harmonic transition-state theory on r²SCAN+rVV10//rev-vdW-DF2 gives on Mo(110), the step Mo(cyclo-CCHCHCHCHCH)(CO)3(a) → Mo(CO)3(a) + cyclo-CCHCHCHCHCH(a) (remark: the same calculation in rev-vdW-DF2 missed its lab check on barriers) a lg(k_fwd/s⁻¹) at 200 °C of 7.3, a lg(k_fwd/s⁻¹) at 300 °C of 8.1, a lg(k_fwd/s⁻¹) at 400 °C of 8.7 and a lg(k_rev/s⁻¹) at 300 °C, site-normalised, unit coverages of 3.7.
harmonic transition-state theory on RPBE//rev-vdW-DF2 gives CH2NH* dissociation to CH2N* + H* at the (10-15) surface of ruthenium a lg(k_fwd/s⁻¹) at 200 °C of 2.2, a lg(k_fwd/s⁻¹) at 300 °C of 4.2, a lg(k_fwd/s⁻¹) at 400 °C of 5.6, a lg(k_rev/s⁻¹) at 300 °C, site-normalised, unit coverages of 3.2 and a log10 of the reactive sticking coefficient at 300 °C of -0.1.